First-principles data

Calculations on the trigonal In2AlNP2 (11-20) surface [P3m1] (film thickness 3.8 Å) with DFT-HSE06 yield an electron affinity (EA) of 3.4 eV.
With DFT-PBEsol, we obtain for Cl substituting for S (next to 1 Cd and 3 Mg) in MgCdS2 [R3m] (1 in 14) an a of 4.104 Å, a c of 19.92 Å, a doped-site bond distance d_avg, averaged over the 4 nearest neighbours of 2.705 Å and a relative variation of the volume per atom of 2.426 %.
Calculations on the alpha-cristobalite GeO2 (001) surface (film thickness 10.8 Å) with rSCAN yield an ionization energy of 8.4 eV.
With DFT-PBE, we obtain for the rhombohedral FeNi (11-20) surface [R-3m] (film thickness 5.0 Å) a density of states within about 0.2 eV of the Fermi energy of 1.113 states/eV per atom, a degree of spin polarisation around E_F of -66.82 % and a largest single-site spin moment (m_max) of 2.961 Bohr magnetons.